Calculated properties

When C15H9NO3 [P-1] is calculated with r²SCAN+rVV10, the electric field gradient V_zz at N is -6.22 ×10²¹ V/m², the quadrupole asymmetry parameter for nitrogen is 0.10, the N quadrupolar coupling magnitude is 3.07 MHz and the maximum nitrogen nuclear quadrupole resonance (NQR) frequency is 2.38 MHz.
When C10H12IN5O3 [P21] is calculated with r²SCAN+rVV10, the electric field gradient V_zz at I is 117 ×10²¹ V/m², the quadrupole asymmetry parameter for iodine is 0.04, the I quadrupolar coupling magnitude is 1944 MHz and the maximum iodine nuclear quadrupole resonance (NQR) frequency is 583 MHz.
When Ni2SnTe2 [P63/mmc] is calculated with r²SCAN+rVV10, the electric field gradient V_zz at Te is -3.92 ×10²¹ V/m² and the quadrupole asymmetry parameter for tellurium is 0.00.
We ran r²SCAN+U on KAgNpBr6 [P-31c] and found that its electric field gradient V_zz at K is -0.48 ×10²¹ V/m², its quadrupole asymmetry parameter for potassium is 0.00, its K quadrupolar coupling magnitude is 0.703 MHz, its maximum potassium nuclear quadrupole resonance (NQR) frequency is 0.351 MHz, its electric field gradient V_zz at Ag is 0.62 ×10²¹ V/m² and its quadrupole asymmetry parameter for silver is 0.00.
When Ca8AuZn2 [C2/m] is calculated with r²SCAN, the electric field gradient V_zz at Zn is -2.63 ×10²¹ V/m², the quadrupole asymmetry parameter for zinc is 0.32, the Zn quadrupolar coupling magnitude is 7.77 MHz and the maximum zinc nuclear quadrupole resonance (NQR) frequency is 2.29 MHz.
When ZrGeO4 [I41/a] is calculated with r²SCAN, the electric field gradient V_zz at Zr is 1.23 ×10²¹ V/m², the quadrupole asymmetry parameter for zirconium is 0.00, the Zr quadrupolar coupling magnitude is 5.22 MHz, the maximum zirconium nuclear quadrupole resonance (NQR) frequency is 1.57 MHz, the electric field gradient V_zz at Ge is 8.02 ×10²¹ V/m² and the quadrupole asymmetry parameter for germanium is 0.00.
We ran r²SCAN on Mg6In2Sn [P42/mnm] and found that its electric field gradient V_zz at In is 2.88 ×10²¹ V/m², its quadrupole asymmetry parameter for indium is 0.15, its In quadrupolar coupling magnitude is 53.8 MHz, its maximum indium nuclear quadrupole resonance (NQR) frequency is 8.96 MHz, its electric field gradient V_zz at Sn is -10.8 ×10²¹ V/m² and its quadrupole asymmetry parameter for tin is 0.52.
We ran r²SCAN+U on Ba2NiTaO6 [Fm-3m] and found that its electric field gradient V_zz at Ba is 0.00 ×10²¹ V/m², its electric field gradient V_zz at Ni is -0.01 ×10²¹ V/m², its electric field gradient V_zz at Ta is -0.02 ×10²¹ V/m², its electric field gradient V_zz at O is 7.63 ×10²¹ V/m², its quadrupole asymmetry parameter for oxygen is 0.00 and its O quadrupolar coupling magnitude is 4.72 MHz.